Calculated properties

When Mn2Rh3Ir3 [Pmmm] is calculated with r²SCAN, the plasma energy is 4.49 eV, the Fermi-surface rms average of vF is 3.41 ×10⁵ m/s, the product of resistivity and mean free path is 9.11 ×10⁻¹⁶ Ω m², the smallest principal plasma frequency is 4.16 eV, the Drude plasma energy (maximum over directions) is 4.65 eV and the resistivity–mean free path product along the best axis is 8.53 ×10⁻¹⁶ Ω m².
When HfZr4Ru [C2/m] is calculated with r²SCAN, the product of resistivity and electron mean free path along the least favourable axis is 23.8 ×10⁻¹⁶ Ω m².
When K3H2Br [P-3m1] is calculated with r2SCAN+rVV10, the Br quadrupolar coupling constant CQ (absolute value) is 37.6 MHz and the highest ν_NQR(Br) is 18.8 MHz.
We ran r2SCAN+rVV10 on Ca2As [I4/mmm] and found that its mean Ca Bader volume is 15.9 Å³ and its mean As Bader volume is 44.5 Å³.
We ran HSE on Li7Nb8O24 [P1] and found that its size of the largest magnetic moment inside any oxygen atomic sphere is 0.77 μB.
We ran r2SCAN+rVV10 on CaSiSe3 [P21/c] and found that its mean Bader charge on calcium atoms is 1.53 e, its mean Bader charge on silicon atoms is 2.19 e and its mean Bader charge on selenium atoms is -1.24 e.
We ran r²SCAN on Sn2(SO4)3 [R-3] and found that its occupation n_2p per O atom is 4.9 and its centre of gravity of the occupied O 2p states with respect to the top of the valence band is -3.70 eV.
We ran r2SCAN+U on MgGaTiO4 [P4122] and found that its basal-plane hole effective mass is 12 m_e and its hole effective mass along [001] is 2.4 m_e.
When Ba2Au2In [P4/mbm] is calculated with r²SCAN, the E_f is -0.7 eV atom⁻¹.
When Na2ErYSe4 [P2/m] is calculated with r2SCAN+rVV10, the electron effective mass in a direction tilted 5 degrees from the perpendicular to the ab plane is 0.71 m_e and the electron effective mass perpendicular to that direction is 0.47 m_e.
When RbI2 [I4/mmm] is calculated with r2SCAN+rVV10, the effective mass of electrons is 0.81 m_e.
We ran r²SCAN on Au3SiBi [Pmn21] and found that its Vzz(Si) is -1.45 ×10²¹ V/m², its η of the EFG at Si is 0.74, its Vzz(Bi) is -42.6 ×10²¹ V/m², its η of the EFG at Bi is 0.36, its Bi quadrupolar coupling constant CQ (absolute value) is 435 MHz and its highest ν_NQR(Bi) is 71.8 MHz.
We ran r2SCAN+U on FeAlO(PO4) [P21/c] and found that its mean Fe Bader volume is 11.0 Å³, its mean Al Bader volume is 3.5 Å³, its mean P Bader volume is 2.7 Å³ and its mean O Bader volume is 16.2 Å³.
When Sn4BiSbTe2 [P2/m] is calculated with HSE, the calculated bandgap is 0.0 eV.
When Ba5Bi3O [I4/mcm] is calculated with HSE, the calculated bandgap is 0.4 eV.
We ran r²SCAN on RbTaMoO6 [Imma] and found that its density of states effective mass for electrons is 3.4 m_e, its 300 K effective density of conduction-band states NC is 1.6e+20 cm^-3, its energy separation to the next conduction band is 0.01 eV, its valence-band hole effective mass is 2.2 m_e, its mh* (DOS) is 6.6 m_e and its effective valence band density of states (300 K) is 4.2e+20 cm^-3.